Calculated properties

compound  symmetry  functional  electrons per atom (filled shells, Pt 5d)  band centre from the Fermi level (filled shells, Pt 5d) [eV]  electrons per atom (filled shells, Sb 5s)  band centre from the Fermi level (filled shells, Sb 5s) [eV]  electrons per atom (filled shells, Sb 5p)  band centre from the Fermi level (filled shells, Sb 5p) [eV]
Pt2SbTe2  P63/mmc  r2SCAN+rVV10  8.9  -3.96  1.7  -10.07  3.2  -4.43